Formula, Symmetry, Method, Result
Bi2Sn3Te6, R3m, r2SCAN+rVV10, DOS(E_F) (with SOC) 0.09 per eV per atom
CoPtCu, P4/nmm, r²SCAN, DOS(E_F) (with SOC) 0.57 per eV per atom; cohesive energy E_c including the spin-orbit interaction 4.64 eV atom⁻¹